Calculated properties

- Bi6Y5Zr in #12: r²SCAN+rVV10 real part ε1 of the complex permittivity for 633 nm light 10, imaginary part of the dielectric constant at a wavelength of 633 nm 15
- Al3CrSc2 in #194: r2SCAN meta-GGA hyperbolic bandwidth 0.00 eV, mean imaginary part of the interband dielectric function from 800 to 2500 nm 35
- Fr2O3Pb2 in #199: r²SCAN+rVV10 nearest-neighbour Pb–O distance 2.17 Å, nearest-neighbour Fr–O distance 3.21 Å
- AlBiC2Sc4 in #187: r2SCAN meta-GGA real part ε1 of the complex permittivity for 633 nm light 0.00, imaginary part of the dielectric constant at a wavelength of 633 nm 14
- C2O6PdYb in #2: r2SCAN meta-GGA formation energy from the elements -1.7 eV per atom
- Ti6RuSi2 in P-62m: r2SCAN meta-GGA product of resistivity and electron mean free path along the least favourable axis 29.4 ×10⁻¹⁶ Ω m²
- AuNiPt2 in #166: r2SCAN meta-GGA volume-normalized absorption cross section of a small nanosphere in water (400–700 nm) 16 μm²/μm³, volume-normalized absorption cross section of a small nanosphere in water (700–1350 nm) 3.2 μm²/μm³
- AlY2Zn5 in #63: r2SCAN meta-GGA nearest-neighbour Zn–Al distance 2.49 Å, smallest zinc–zinc separation d_min 2.50 Å, nearest-neighbour Y–Zn distance 3.05 Å
- Ba2CaO6Rh in #225: r2SCAN meta-GGA formation energy from the elements -2.3 eV per atom
- Li2MnSe4U in #10: r2SCAN meta-GGA nearest-neighbour Li–Se distance 2.76 Å, nearest-neighbour Mn–Se distance 2.76 Å, nearest-neighbour U–Se distance 2.78 Å
- Au6SnSb2 in Fdd2, 121Sb Mössbauer spectrum: r2SCAN meta-GGA isomer shift at Sb nuclei (InSb standard) -1.53 mm/s, quadrupolar coupling constant at the Sb nucleus -3.03 mm/s, electric field gradient Vzz at Sb 6.91 ×10²¹ V/m², ηQ(Sb) 0.55
- strontianite (strontium carbonate) in #62: GW (G0W0 from r²SCAN) computed energy gap 8.2 eV
- C6H13O3P in #11: r²SCAN+rVV10 electron effective mass along the b axis 0.59 m_e, electron effective mass at 5° from the c axis 0.77 m_e, electron effective mass at 5° from the normal to the bc plane 2.0 m_e
- Ba2LaYS4 in P2/m: r²SCAN+rVV10 nearest-neighbour Y–S distance 2.81 Å, nearest-neighbour La–S distance 2.92 Å, nearest-neighbour Ba–S distance 3.10 Å
- Bi2Cl9Cs2Rb in #150: r²SCAN + spin-orbit coupling magnitude of the valence-band spin splitting 2 meV, spin splitting ΔCB 17 meV, conduction-band spin-splitting constant α 0.22 eV Å
- PtTi2Zn in #139: r2SCAN meta-GGA density of states at the Fermi level with spin-orbit coupling 0.69 per eV per atom, atomization energy per atom with SOC 4.59 eV per atom
- AgCr2O8Sc in #119: r²SCAN + spin-orbit coupling magnitude of the valence-band spin splitting 0.00 meV, spin splitting ΔCB 0.00 meV
- KHg2Np3Cl12 in C2/m: r²SCAN+U mean K Bader volume 22.1 Å3, mean Hg Bader volume 47.4 Å3, mean Np Bader volume 19.5 Å3, mean Cl Bader volume 34.7 Å3
- Cu3MnPd12 in #123: r2SCAN meta-GGA partial DOS of Mn 3d states at EF per eV and Mn atom 0.15, partial DOS of Pd 4d states at EF per eV and Pd atom 1.04, partial DOS of Cu 3d states at EF per eV and Cu atom 0.16
- CaS5Sn2 in #59: r²SCAN+rVV10 (remark: elastically unstable) elastic modulus c44 -0.9 GPa, elastic modulus c55 8.0 GPa, elastic modulus c66 11.7 GPa
- MgScY14 in #38: r2SCAN meta-GGA Y 4d PDOS per atom integrated over occupied states 2.1, mean energy of the filled yttrium 4d states measured from the Fermi level -0.95 eV, Sc 3d PDOS per atom integrated over occupied states 1.6, mean energy of the filled scandium 3d states measured from the Fermi level -0.87 eV
- IrRhSn4Sr2 in #38: r2SCAN meta-GGA Drude plasma frequency 4.09 eV, rms band velocity at the Fermi level 6.04 ×10⁵ m/s, ρλ 18.8 ×10⁻¹⁶ Ω m², minimum plasma frequency 3.40 eV, ħω_p (max) 4.70 eV, product of resistivity and electron mean free path along the most favourable axis 15.1 ×10⁻¹⁶ Ω m²
- Chevrel phase CaMo6S8: r2SCAN meta-GGA 450 nm reflectance 38 %, 550 nm reflectance 47 %, 633 nm reflectance 42 %, 650 nm reflectance 41 %
- SrPb2SnBr8 in P2/m, 119Sn Mössbauer spectrum: r²SCAN+rVV10 Sn Mössbauer shift δ (w.r.t. CaSnO3 or SnO2) 4.21 mm/s, QS(Sn) 0.15 mm/s, electric field gradient Vzz at Sn -1.64 ×10²¹ V/m², ηQ(Sn) 0.64
- CeHP in #194: r2SCAN meta-GGA electric field gradient Vzz at P 0.80 ×10²¹ V/m², ηQ(P) 0.00, electric field gradient Vzz at H -0.48 ×10²¹ V/m², ηQ(H) 0.00, unsigned quadrupole coupling constant (QCC) of H 0.033 MHz, highest pure quadrupole resonance frequency of hydrogen 0.025 MHz
- Cl2Cr3F6K2 in #14: HSE06 hybrid DFT computed direct gap Eg^dir 4.04 eV
- FeFr3H6 in #225: r2SCAN meta-GGA NV (300 K) 1.3e+21 cm⁻³, energy separation to the next valence band of the same spin 0.00 eV, absolute energy difference between the majority- and minority-spin VBMs 0.74 eV
- F3Ir2O2 in #15: r2SCAN meta-GGA nearest-neighbour Ir–O distance 1.95 Å, nearest-neighbour Ir–F distance 2.02 Å
- Cs2MnW3O12 in R-3m: r²SCAN+U magnetic moment per atom 0.2 μB per atom
- Al4Ge2RuSc2 in #139: r2SCAN meta-GGA real part ε1 of the complex permittivity for 633 nm light 4.8, imaginary part of the dielectric constant at a wavelength of 633 nm 15
- Ba2In4MgSn3 in #115: r2SCAN meta-GGA N(EF) 0.36 per eV per atom
- RbPdNp2S4 in Cmcm: r2SCAN meta-GGA density of states at the Fermi level with spin-orbit coupling 0.22 per eV per atom